Computed values

With r2SCAN meta-GGA, we obtain for the Cr-Co-Sn compound CrCo$_{2}$Sn (space group No. 225) (remark: without LO-TO splitting) an ω$_{max}$(Γ) of 245 cm⁻¹.

With DFT (PBEsol), we obtain for Mn2FeRh2CoAl2 (space group P-4m2) (remark: without LO-TO splitting) an ω$_{max}$(Γ) of 355 cm⁻¹.